With r²SCAN, we obtain for Li4Sr3Ge2N6 in C2/m, no. 12 a formation energy of -0.73 eV/atom.

Calculations on wurtz-stannite Cu2MgSiSe4 with r²SCAN yield a mass per unit volume of 4.68 g cm⁻³, an energy above the convex hull of competing phases of 14 meV per atom and an E_coh per atom of 3.68 eV/atom. Experiment gives it a density of 4.676 g/cm³ (orthorhombic, single crystal, calculated from X-ray cell).

Calculations on Ba8HfTi7O24 in I4mm with HSE yield a calculated band-gap energy of 3.34 eV.

With r²SCAN+DMFT at 600 K with a fixed double counting, paramagnetic, we obtain for Mn2VGe in Fm-3m, no. 225 a DMFT gap in the paramagnetic phase of 0.0 eV and a highest DMFT-calculated instantaneous local moment along the quantization axis of 2.11 μ_B.